When CdInPSe (R3m) is calculated with r2SCAN+rVV10, the elastic modulus c11 is 99.0 GPa, the elastic modulus c12 is 44.5 GPa, the elastic modulus c13 is 40.1 GPa, the elastic modulus c33 is 109 GPa, the elastic modulus c44 is 19.7 GPa and the elastic modulus c14 is -8.5 GPa.
We ran r²SCAN on CaZrCu4Al2 (P-6m2) and found that its elastic modulus c11 is 189 GPa, its elastic modulus c12 is 61.6 GPa, its elastic modulus c13 is 44.5 GPa, its elastic modulus c33 is 98.0 GPa and its elastic modulus c44 is 39.0 GPa.
We ran r²SCAN on Sc5Rh (C2/m) and found that its elastic modulus c46 is -4.9 GPa.
When CaMg3O4 (Cmmm) is calculated with r²SCAN, the elastic modulus c44 is 119 GPa, the elastic modulus c55 is 91.6 GPa and the elastic modulus c66 is 123 GPa.
We ran r²SCAN on Sr2Au4Ga3Sn (P-4m2) and found that its elastic modulus c11 is 116 GPa, its elastic modulus c12 is 36.1 GPa, its elastic modulus c13 is 68.1 GPa, its elastic modulus c33 is 111 GPa, its elastic modulus c44 is 25.5 GPa and its elastic modulus c66 is 19.6 GPa.
We ran r²SCAN on Sc2CuIn3 (Pmm2) and found that its elastic modulus c44 is 32.8 GPa, its elastic modulus c55 is 44.4 GPa and its elastic modulus c66 is 48.2 GPa.
When Ti3In2Al (P4/mmm) is calculated with r²SCAN, the elastic modulus c11 is 211 GPa, the elastic modulus c12 is 51.6 GPa, the elastic modulus c13 is 66.4 GPa, the elastic modulus c33 is 180 GPa, the elastic modulus c44 is 86.9 GPa and the elastic modulus c66 is 44.8 GPa.
We ran r²SCAN on BaCaAg4 (P6/mmm) and found that its elastic modulus c11 is 80.6 GPa, its elastic modulus c12 is 45.7 GPa, its elastic modulus c13 is 25.8 GPa, its elastic modulus c33 is 52.8 GPa and its elastic modulus c44 is 15.9 GPa.
We ran r²SCAN on YRhGe2 (Immm) and found that its elastic modulus c11 is 202 GPa, its elastic modulus c12 is 57.3 GPa, its elastic modulus c13 is 98.4 GPa, its elastic modulus c22 is 247 GPa, its elastic modulus c23 is 78.4 GPa and its elastic modulus c33 is 182 GPa.
When Ba2MgWN4 (Pmmn) is calculated with r²SCAN (remark: elastically unstable), the elastic modulus c11 is 189 GPa, the elastic modulus c12 is 36.3 GPa, the elastic modulus c13 is 50.7 GPa, the elastic modulus c22 is 141 GPa, the elastic modulus c23 is 61.4 GPa and the elastic modulus c33 is 170 GPa.
When Bi2MgInO6 (R3) is calculated with r²SCAN, the elastic modulus c11 is 209 GPa, the elastic modulus c12 is 114 GPa, the elastic modulus c13 is 71.7 GPa, the elastic modulus c33 is 152 GPa, the elastic modulus c44 is 54.3 GPa and the elastic modulus c14 is 4.7 GPa.
We ran r²SCAN on Sc3Zn (Immm) and found that its elastic modulus c11 is 115 GPa, its elastic modulus c12 is 43.8 GPa, its elastic modulus c13 is 46.3 GPa, its elastic modulus c22 is 123 GPa, its elastic modulus c23 is 14.1 GPa and its elastic modulus c33 is 139 GPa.
When NiS2F2 (P-1) is calculated with r2SCAN+rVV10, the elastic modulus c45 is 0.5 GPa, the elastic modulus c46 is 0.1 GPa and the elastic modulus c56 is -4.2 GPa.
When Ba2Ag3Zn4Sn (P-4m2) is calculated with r²SCAN, the elastic modulus c11 is 76.8 GPa, the elastic modulus c12 is 27.5 GPa, the elastic modulus c13 is 47.2 GPa, the elastic modulus c33 is 67.6 GPa, the elastic modulus c44 is 15.7 GPa and the elastic modulus c66 is 8.2 GPa.
When BiAlTeCl4 (I-4) is calculated with r2SCAN+rVV10, the elastic modulus c11 is 33.1 GPa, the elastic modulus c12 is 11.9 GPa, the elastic modulus c13 is 11.6 GPa, the elastic modulus c33 is 22.8 GPa, the elastic modulus c44 is 5.1 GPa and the elastic modulus c66 is 7.7 GPa.
We ran r2SCAN+U on Zn2FeIrO6 (P21/c) and found that its elastic modulus c44 is 70.1 GPa, its elastic modulus c55 is 74.2 GPa, its elastic modulus c66 is 80.0 GPa, its elastic modulus c15 is 9.5 GPa, its elastic modulus c25 is 6.6 GPa and its elastic modulus c35 is -9.9 GPa.
We ran r2SCAN+rVV10 on Sr6Se5 (C2/m) and found that its elastic modulus c11 is 72.2 GPa, its elastic modulus c12 is 19.9 GPa, its elastic modulus c13 is 24.9 GPa, its elastic modulus c22 is 72.1 GPa, its elastic modulus c23 is 25.0 GPa and its elastic modulus c33 is 66.9 GPa.
We ran r²SCAN on Ca8CuZn2 (C2/m) and found that its elastic modulus c44 is 16.8 GPa, its elastic modulus c55 is 8.8 GPa, its elastic modulus c66 is 15.4 GPa, its elastic modulus c15 is -3.3 GPa, its elastic modulus c25 is 0.7 GPa and its elastic modulus c35 is -0.9 GPa.
We ran r²SCAN on Hf3GaC2 (P63/mmc) and found that its elastic modulus c11 is 371 GPa, its elastic modulus c12 is 83.0 GPa, its elastic modulus c13 is 81.8 GPa, its elastic modulus c33 is 298 GPa and its elastic modulus c44 is 122 GPa.
When RbErP2O7 (P21/c) is calculated with r²SCAN, the elastic modulus c46 is -2.1 GPa.
We ran r²SCAN on LaMg11Zn (C2/m) and found that its elastic modulus c44 is 44.0 GPa, its elastic modulus c55 is 32.3 GPa, its elastic modulus c66 is 31.0 GPa, its elastic modulus c15 is 1.1 GPa, its elastic modulus c25 is -3.4 GPa and its elastic modulus c35 is 1.0 GPa.
When C11H11ClO3 (P21) is calculated with r2SCAN+rVV10, the elastic modulus c46 is 2.9 GPa.
When Na3Fe(CO3)(PO4) (P21/m) is calculated with r2SCAN+U, the elastic modulus c44 is 2.2 GPa, the elastic modulus c55 is 36.8 GPa, the elastic modulus c66 is 19.1 GPa, the elastic modulus c15 is -7.3 GPa, the elastic modulus c25 is -4.8 GPa and the elastic modulus c35 is 0.9 GPa.
When alpha-VO(HPO4)·2H2O is calculated with r2SCAN+U+rVV10, the elastic modulus c46 is 11.9 GPa.